DFT results

sodium iron oxide (NaFeO₃) (Cmcm) was studied in HSE06 hybrid DFT, where its computed band gap equals 0.5 eV.

Within r2SCAN+U+rVV10, nickel tungsten oxide (NiW₂O₇) (C2/c) is found to have a computed band gap of 2.6 eV.

Within r2SCAN+rVV10, Sn(OH)Br (P-42₁c) (spin polarisation off) is found to have a computed band gap of 2.9 eV.

Within r2SCAN meta-GGA, strontium oxide (Sr₃O₂) (P4/nmm) is found to have a computed band gap of 0.0 eV.